Simulation summary

formula  symmetry  method  width of the hyperbolic region [eV]  average interband ε₂ between 800 and 2500 nm
rhombohedral Nb3V8Pt intermetallic  R3m  r2SCAN  0.00  56
rhombohedral Er2Zn17 intermetallic  R-3m  r2SCAN  0.00  50
monoclinic Ca3Zn2Ga4 intermetallic  C2/m  r2SCAN  0.00  29
PdAuSn2  P-3m1  r2SCAN  0.00  35